First-principles data

Task: estimate the harmonic transition-state theory on r²SCAN+rVV10//rev-vdW-DF2 result for the reaction Ru(C2H4)Cp(CO)2* → RuCp(CO)2* + C2H4* on Ru(10-11) (remark: the same calculation in rev-vdW-DF2 missed its lab check on barriers; DFT didn't follow the whole path).
Answer: base-10 logarithm of the per-site reverse rate constant in s⁻¹ at 300 °C and unit coverages 7.0

Task: estimate the harmonic transition-state theory on rev-vdW-DF2 result for hfac* + NH3* → Hhfac* + NH2* on Rh(111) (Hhfac: hexafluoroacetylacetone (enol), hfac: hexafluoroacetylacetonate) (remark: this method missed its lab check on barriers).
Answer: base-10 logarithm of the per-site reverse rate constant in s⁻¹ at 300 °C and unit coverages 8.4

Q: What does harmonic transition-state theory on r²SCAN+rVV10//rev-vdW-DF2 give for O2* → 2 O* on O-precovered Ir(111) (9.7 O/nm²) (surface cell area 1.03 nm²) (remark: the same calculation in rev-vdW-DF2 missed its lab check on clean surfaces' barriers; the barrier may be too high, as the path starts above the reactants' lowest state; the layer rearranges into a higher form than its reference, and a lower one may exist; the search may have missed a lower arrangement of the layer)?
A: The base-10 logarithm of the per-site reverse rate constant in s⁻¹ at 300 °C and unit coverages is -2.4.

Task: estimate the harmonic transition-state theory on optB88-vdW//rev-vdW-DF2 result for the reaction SiClI* → SiI* + Cl* on Si-terminated hexagonal MoSi2(10-11) (remark: the same calculation in rev-vdW-DF2 missed its lab check on barriers).
Answer: base-10 logarithm of the per-site reverse rate constant in s⁻¹ at 300 °C and unit coverages 6.3

Task: estimate the harmonic transition-state theory on optB88-vdW//rev-vdW-DF2 result for the reaction MoF6* + Zn* → MoF5* + ZnF* on Mo(110) (remark: the same calculation in rev-vdW-DF2 missed its lab check on barriers; only an estimate, as no saddle converged; further bonds break past the saddle).
Answer: base-10 logarithm of the per-site reverse rate constant in s⁻¹ at 300 °C and unit coverages -3.4

Q: What does harmonic transition-state theory on RPBE//rev-vdW-DF2 give for the elementary step C2H4* → 2CH2* on TiN(100) (N/Ti-terminated)?
A: The base-10 logarithm of the per-site reverse rate constant in s⁻¹ at 300 °C and unit coverages is 9.8 and the log10 of the reactive sticking probability at 300 °C is -27.5.

Task: estimate the harmonic transition-state theory on rev-vdW-DF2 result for bond scission in Mo(NH3)(CO)* to give Mo(CO)* and NH3* on a β-Mo2N(001) slab terminated by Mo and N atoms (remark: this method missed its lab check on barriers; the program warned about an electronic state).
Answer: base-10 logarithm of the per-site reverse rate constant in s⁻¹ at 300 °C and unit coverages 5.5

Task: estimate the harmonic transition-state theory on r²SCAN+rVV10//rev-vdW-DF2 result for the reaction Co(CH3N(CH3)CH2CHN(CH3)CH3)* → Co* + CH3N(CH3)CH2CHN(CH3)CH3* on Al/Co-terminated CoAl(110) (remark: the same calculation in rev-vdW-DF2 missed its lab check on barriers; the energy of spin polarization is rev-vdW-DF2's; the program warned about an electronic state; may be too high, as its change with spin is borrowed; the slab's lower magnetic state isn't used).
Answer: base-10 logarithm of the per-site reverse rate constant in s⁻¹ at 300 °C and unit coverages 2.6

Task: estimate the harmonic transition-state theory on rev-vdW-DF2 result for the reaction NiCl* → Ni* + Cl* on Al/Ni-terminated NiAl(110) precovered with 6.4 CH per nm² (surface cell area 0.94 nm²) (remark: this method missed its lab check on clean surfaces' barriers; the layer rearranges into a lower form than its reference; the surface itself rearranges; the layer has a lower arrangement that the search missed; counts from the reactant's rearranged layer).
Answer: base-10 logarithm of the per-site reverse rate constant in s⁻¹ at 300 °C and unit coverages 8.3

Task: estimate the harmonic transition-state theory on optB88-vdW//rev-vdW-DF2 result for the decomposition of adsorbed PO to O and P adatoms over nickel-terminated delta-Ni2Si(100) (lattice constants ordered b < a < c) (remark: the same calculation in rev-vdW-DF2 missed its lab check on barriers; the surface itself rearranges).
Answer: base-10 logarithm of the per-site reverse rate constant in s⁻¹ at 300 °C and unit coverages 6.5

Q: What does harmonic transition-state theory on RPBE//rev-vdW-DF2 give for the dissociation step *cyclo[CH(SiCl3)CHCHCHCH] → *C5H5 + *SiCl3 on TiSi2(021) (C49 phase, Si-terminated, axes a < c < b) (remark: a much lower path may exist; DFT didn't follow the whole path)?
A: The base-10 logarithm of the per-site reverse rate constant in s⁻¹ at 300 °C and unit coverages is -2.2 and the log10 of the reactive sticking probability at 300 °C is -21.6.

Task: estimate the harmonic transition-state theory on rev-vdW-DF2 result for the reaction Al(N(CH3)2)(acac)* → Al(acac)* + N(CH3)2* on Al-terminated θ-CuAl2(001) (acac: acetylacetonate) (remark: this method missed its lab check on barriers; the surface itself rearranges).
Answer: base-10 logarithm of the per-site reverse rate constant in s⁻¹ at 300 °C and unit coverages 9.1

Q: What does harmonic transition-state theory on r²SCAN+rVV10//rev-vdW-DF2 give for Si2H6* dissociation to SiH3SiH2* + H* on the CoSi2(110) surface exposing both Co and Si (remark: the same calculation in rev-vdW-DF2 missed its lab check on barriers; a bond is so stretched that an adsorbate may be little more than its pieces; it probably has a faster way to split; no saddle was found on the path; a reactant or product has no intact minimum; further bonds break past the saddle)?
A: The base-10 logarithm of the per-site reverse rate constant in s⁻¹ at 300 °C and unit coverages is -4.6.

Task: estimate the harmonic transition-state theory on RPBE//rev-vdW-DF2 result for the reaction SiClF2* → SiClF* + F* on Si-terminated TaSi2(10-12) (remark: a lower minimum than the products' lies just after the saddle).
Answer: base-10 logarithm of the per-site reverse rate constant in s⁻¹ at 300 °C and unit coverages 12.4

Q: What does harmonic transition-state theory on r²SCAN+rVV10//rev-vdW-DF2 give for AlH(CH3)2Cl* + TiCl3* -> Al(CH3)2Cl* + TiHCl3* on γ-TiAl(110) with Al termination (remark: the same calculation in rev-vdW-DF2 missed its lab check on barriers; the barrier may be far too high, as the path may not begin at the reactant's lowest pose; the path may not begin at the reactant's pose; no saddle, as the path falls straight to the products; the slab's lower magnetic state isn't used)?
A: The base-10 logarithm of the per-site reverse rate constant in s⁻¹ at 300 °C and unit coverages is 3.9.

Task: estimate the harmonic transition-state theory on RPBE//rev-vdW-DF2 result for the H-transfer step from adsorbed SiHF3 to the W(110) surface, SiHF3* → SiF3* + H* (remark: it probably has a faster way to split; no saddle was found on the path).
Answer: base-10 logarithm of the per-site reverse rate constant in s⁻¹ at 300 °C and unit coverages 2.7 and log10 of the reactive sticking probability at 300 °C -3.7

Q: What does harmonic transition-state theory on r²SCAN+rVV10//rev-vdW-DF2 give for the reaction PtCl2(CO)2* + H* → PtCl(CO)2* + HCl* on Si-terminated PtSi(011) (axes b < a < c) (remark: the same calculation in rev-vdW-DF2 missed its lab check on barriers; a bond is so stretched that an adsorbate may be little more than its pieces; further bonds break past the saddle)?
A: The base-10 logarithm of the per-site reverse rate constant in s⁻¹ at 300 °C and unit coverages is 11.2.

Q: What does harmonic transition-state theory on optB88-vdW//rev-vdW-DF2 give for the reaction O2* → 2 O* on Al-terminated Al3Ta(110) (remark: the same calculation in rev-vdW-DF2 missed its lab check on barriers; it probably has a faster way to split; no saddle, as the path falls straight to the products; a reactant or product has no intact minimum)?
A: The base-10 logarithm of the per-site reverse rate constant in s⁻¹ at 300 °C and unit coverages is -32.0.

Task: estimate the harmonic transition-state theory on optB88-vdW//rev-vdW-DF2 result for the reaction AlH(CH3)2* + RuCl4* → AlH(CH3)2Cl* + RuCl3* on Al-terminated RuAl(100) (remark: the same calculation in rev-vdW-DF2 missed its lab check on barriers; a bond is so stretched that an adsorbate may be little more than its pieces).
Answer: base-10 logarithm of the per-site reverse rate constant in s⁻¹ at 300 °C and unit coverages 5.2

Q: What does harmonic transition-state theory on rev-vdW-DF2 give for the reaction Ti(N(CH3)2)2* + H* → Ti(N(CH3)2)* + HN(CH3)2* on Si-terminated TiSi(210) (axes b < c < a) (remark: this method missed its lab check on barriers; only an estimate, as no saddle converged)?
A: The base-10 logarithm of the per-site reverse rate constant in s⁻¹ at 300 °C and unit coverages is 6.8.

Q: What does harmonic transition-state theory on r²SCAN+rVV10//rev-vdW-DF2 give for the reaction Nb(CH3O)4* → Nb(CH3O)3* + CH3O* on Si-terminated NbSi2(10-12) (remark: the same calculation in rev-vdW-DF2 missed its lab check on barriers; no saddle was found on the path)?
A: The base-10 logarithm of the per-site reverse rate constant in s⁻¹ at 300 °C and unit coverages is 7.8.

Task: estimate the harmonic transition-state theory on rev-vdW-DF2 result for the reaction HCl* + O* → OH* + Cl* on Ni/Si-terminated NiSi(111) precovered with 10.4 O per nm² (surface cell area 1.16 nm²) (remark: this method missed its lab check on clean surfaces' barriers; the surface itself rearranges; the layer rearranges into a lower form than its reference; an adsorbed state may be short-lived; the layer has a lower arrangement that the search missed; the layer rearranges into a higher form than its reference, and a lower one may exist; the search may have missed a lower arrangement of the layer; may include a further rebuilding of the surface).
Answer: base-10 logarithm of the per-site reverse rate constant in s⁻¹ at 300 °C and unit coverages 7.8